Simulation summary

t-HfO₂
functional: PW91
remark: doubtful: it includes the strain energy of another functional's geometry
energy relative to the fluorite phase: -36.25 meV/atom

polar orthorhombic ZrO₂
functional: r²SCAN
energy relative to the fluorite phase: -38.91 meV/atom